First-principles data

Formula  System  Method  Remark  log10 of the net rate per site in s⁻¹ at 150 °C, ignoring competing reactions  log10 of the net rate per site in s⁻¹ at 250 °C, ignoring competing reactions  log10 of the net rate per site in s⁻¹ at 350 °C, ignoring competing reactions  log10 of the net rate per site in s⁻¹ at 450 °C, ignoring competing reactions
Si(110), with one H on each top Si atom  reaction SnCl4 → SnCl3* + Cl* (opening one of the surface's Si-Si bonds), 1.25 nm² cell, gas at 10 Pa  transition-state theory on HSE06-D3(BJ)//r2SCAN+rVV10  r2SCAN+rVV10 missed its lab check on sticking probabilities; a lower path may exist; the product can fall back, so it assumes a further step that takes 1 s; with estimated vibrations  -21.4  -17.3  -14.9  -14.4